According to DFT (r2SCAN), B20 FeGe (P213) has a mean atoms-in-molecules (AIM) basin volume for Fe of 11.4 Å³ and a mean atoms-in-molecules (AIM) basin volume for Ge of 14.9 Å³.
At the r²SCAN+U shifted to the HSE06 gap level, orthorhombic Co$_{2}$Li$_{11}$O$_{8}$ (No. 25) shows a long-wavelength index of refraction of 1.75, an optical dielectric constant of 3.07, a refractive index at a wavelength of 589 nm of 1.83, a birefringence Δn at long wavelengths of 0.041, a Δn at 589 nm of 0.071 and a direct absorption onset at α = 1 μm⁻¹ of 2.19 eV.
At the r²SCAN+rVV10 level, C4H12F3FeN2O4S (P-1) shows an elastic stiffness constant C$_{24}$ of 1.2 GPa, an elastic stiffness constant C$_{25}$ of -0.2 GPa, an elastic stiffness constant C$_{26}$ of 0.4 GPa, an elastic stiffness constant C$_{34}$ of 1.4 GPa, an elastic stiffness constant C$_{35}$ of 1.2 GPa and an elastic stiffness constant C$_{36}$ of 3.2 GPa.
At the DFT (r2SCAN) level, monoclinic Al$_{4}$Ga$_{5}$Ag (No. 12) shows a real part of the dielectric function at 633 nm of -31 and an Im(ε) at 633 nm of 31.
At the DFT (r2SCAN) level, tetragonal Ga$_{2}$Au$_{5}$Ba$_{2}$ (No. 123) shows a Fermi-level density of states of 0.33 per eV per atom.
According to r²SCAN+U shifted to the HSE06 gap, triclinic Ca$_{3}$MgFe$_{2}$C$_{6}$O$_{18}$ (No. 2) has an index of refraction along c at a wavelength of 589 nm of 1.58, a principal refractive index at 589 nm (16° from b) of 1.78 and a 589 nm refractive index along an indicatrix axis inclined at 13° to a of 1.79.
At the r²SCAN+rVV10 level, orthorhombic Sc$_{4}$BBr$_{6}$ (No. 55) shows a Fermi-level density of states of 0.32 per eV per atom.
At the DFT (r2SCAN) level, tetragonal Co$_{2}$MnNb (No. 123) shows an E$_{f}$ of -0.16 eV atom⁻¹.